Crystal & Case & Method & Remark & Result \\
\hline
h-BN & substitutional Al on the B site, net spin 1 μB at charge -1 and 0 μB at charge -2 & HSE06 + one-dimensional multiphonon theory & one charge is never the lowest (negative U); the repulsion is overstated; such values missed their lab check badly, and real capture can be far faster & σ$_{n}$ (direct multiphonon, 300 K, q = -1) 2.6e-20 cm²; σ$_{n}$ (direct multiphonon, 150 K, q = -1) 4.1e-22 cm²; σ$_{n}$ (direct multiphonon, 450 K, q = -1) 2e-19 cm²; direct multiphonon electron capture coefficient at 300 K for the defect in charge state -1 2.8e-13 cm³/s; local Arrhenius activation energy of the electron-capture cross-section σ$_{n}$ at about 300 K, trap charge -1 before capture 0.14 eV \\
wurtzite AlN & substitutional Ag on the Al site, charge 0, spin 1, about C1 symmetry, nucleus: N with 3 Al at 1.83 to 1.87 Å and 1 Ag at 2.12 Å, 3.49 Å from the atom with the most spin & HSE06 & - & l = 1 component of the spin population in the atom's PAW sphere 0.182 electrons \\
diamond-cubic Ge & substitutional Sr, charge -2, Sr relaxed off the site, like an interstitial beside a vacancy, no free-carrier scattering, 1e20 defects/cm³, 300 K, relaxation-time approximation & r2SCAN + T-matrix and Boltzmann transport & this method missed its lab check on dopants that give free carriers; rough, as an atom is too loosely held to be harmonic & upper cutoff frequency for 50% of the cumulative phonon thermal conductivity 1.1 THz; phonon MFP at 50% thermal conductivity accumulation 190 nm \\
bare (0001)-oriented titanium surface & C atom (in C6H5CoO; bonded to O and Co, and to 3 Ti of the surface) of the adsorbed product of the step CoCp(CO)2 → Co(C5H5)(CO)* + CO*, coverage 0.84 per nm² & PBEsol ΔSCF on r2SCAN+rVV10 geometries & not checked against measurements; the product may have lower forms & C 1s binding energy shift vs. C bound to O and Co in gaseous CpCo(CO)2 (adsorbate-free surface's work function added) -4.10 eV \\